DFT results

r²SCAN run on GeSeSn2Te2 (P3m1), (11-20) face, film thickness 6.4 Å finished: ionization potential (IP) = 4.87 eV